First-principles data

VFeSb in P-3m1
functional: DFT-r2SCAN
K0: 100 GPa

CaLu2O4 in Fd-3m
functional: GW (G0W0@r2SCAN)
calculated bandgap: 6.20 eV

Ga deposited on 3C-SiC (110)
functional: DFT-r2SCAN
interfacial energy per unit area (γ_int): 1.91 J/m²

TaPtSi in P-62m
functional: DFT-r2SCAN
principal EFG component Vzz at the Pt site: 11.4 ×10²¹ V/m²
platinum electric field gradient (EFG) asymmetry parameter: 0.42